First-principles data

MnAl2 intermetallic (Fddd) | OFR2 | density of states N(E) averaged over approximately E_F ± 0.2 eV: 0.354 states/eV per atom | spin polarization near the Fermi level: -95.30 % | maximum local spin moment: 1.241 Bohr magnetons
strontium gold arsenide SrAuAs (I41md), (110)-oriented surface, 4.6 Å slab | DFT (LDA) | electron affinity χ: 3.72 eV